crystal	symmetry	theory	result
Pd$_{2}$NiAgO$_{6}$	C2/m	r²SCAN+U	phonon band center 364 cm-1; θ$_{D}$ (from mean phonon frequency) 699 K; widest phononic band gap 31 cm-1; ZPVE 67.8 meV per atom; constant-volume specific heat (Cv, 298 K) 0.396 J g⁻¹ K⁻¹
Mo$_{3}$Se$_{2}$S$_{4}$	P3m1	r²SCAN+rVV10	nonpolar reference energy per atom above the polar state 74.4 meV per atom